{"formula": "hydroxylated (-111) face of monoclinic-phase HfO2 bearing 2.3 terminal and 2.3 bridging OH groups per square nanometer", "case": "surface Hf atom (bonded to 6 O, and to Cl of the adsorbate; 2.0 Å below the adsorbate-free surface's top heavy atom; one of 3 alike) beside the adsorbed product of the step O-H* + MoOCl4 → O-MoOCl3* + HCl, adsorbed at an areal density of 0.76/nm²", "xc": "r2SCAN ΔSCF on r2SCAN+rVV10 geometries", "remark": "its lab check passed, but had no case like this; the product may have lower forms; less sure for a transition metal in a compound", "binding energy offset of the hafnium 4f7/2 photoemission peak from the substrate's own peak [eV]": 0.23, "initial-state Hf 4f7/2 chemical shift referenced to the substrate signal [eV]": 0.23, "final-state term of ΔEB(Hf 4f7/2) relative to the substrate peak [eV]": 0.00}
{"formula": "Mo(110) with half a monolayer of O adsorbed at three-fold hollows in a (2×1) pattern", "case": "Hf atom (in C6H18HfN3; bonded to 3 N, and to 2 O of the surface) of reacted Hf(NMe2)4 (split into C6H18HfN3 (on Mo and O) and C2H6N (on Mo)), adsorbed at an areal density of 0.89/nm²", "xc": "RPBE ΔSCF on r2SCAN+rVV10 geometries", "remark": "not checked against measurements; other products may be lower; less sure for a transition metal in a compound", "core-level Hf 4f7/2 binding-energy shift (relative to Hf bonded to 4 N in gaseous Hf(NMe2)4, after adding the adsorbate-free surface's work function) [eV]": 0.33}
{"formula": "clean Ru(0001) surface", "case": "Hf atom (in C10H10ClHf; bonded to 10 C and Cl, and to 3 Ru of the surface) of reacted HfCp2Cl2 (split into C10H10ClHf (on Ru) and Cl (on Ru)), adsorbed at an areal density of 0.99/nm²", "xc": "RPBE ΔSCF on r2SCAN+rVV10 geometries", "remark": "not checked against measurements; other products may be lower; less sure for a transition metal in a compound", "core-level Hf 4f7/2 binding-energy shift (relative to Hf bonded to 2 Cl and 10 C in gaseous HfCp2Cl2, after adding the adsorbate-free surface's work function) [eV]": -1.52}
{"formula": "amorphous SiO2 bearing 4.1 OH groups per square nanometer", "case": "Hf atom (in C16H41HfN4; bonded to 4 N, and to O of the surface) of reacted Hf(NEt2)4 (turned into C16H41HfN4 (with H from the slab, on O)), adsorbed at an areal density of 0.34/nm²", "xc": "r2SCAN ΔSCF on r2SCAN+rVV10 geometries", "remark": "not checked against measurements; one small patch, and a learned potential made the glass; the surface is metastable, as it has a lower form; other products may be lower; less sure for a transition metal in a compound", "core-level Hf 4f7/2 binding-energy shift (relative to Hf bonded to 4 N in gaseous Hf(NEt2)4) [eV]": 0.58, "initial-state part of the Hf 4f7/2 shift (relative to Hf bonded to 4 N in gaseous Hf(NEt2)4) [eV]": 1.03, "final-state (screening) part of the Hf 4f7/2 shift (relative to Hf bonded to 4 N in gaseous Hf(NEt2)4) [eV]": -0.45}